First-principles data

OFR2 predicts that a (100)-oriented surface of BaMgO2 (barium magnesium oxide) [#129] (9.8 Å thin film) has a theoretical smallest direct gap of 2.925 eV.